Calculated properties

compound; system; functional; remark; ⁶⁷Zn quadrupole coupling constant (C_Q) [MHz]
low-density a-InGaZnO4 model with ρ = 5.24 g·cm⁻³; "Zn atom (bonded to 4 O; 3.29 Å from the defect) at an O vacancy (charge 0; the missing O was bonded to 2 Ga and 2 Zn; nearest metals Ga at 1.5 Å, Ga at 1.6 Å, Zn at 2.5 Å, Zn at 3.3 Å and Zn at 3.6 Å)"; LAK on r2SCAN geometries; "such values missed their lab check; a learned potential made the glass"; 41.9